DFT results

Task: estimate the DFT (PBEsol) result for randomly placed Ge atoms on Mo sites in Mo (Im-3m) (3.0 per 100 lattice sites).
Answer: closest Ge···Ge contact 2.86 Å, closest Ge···Mo contact 2.67 Å and closest Mo···Mo contact 2.65 Å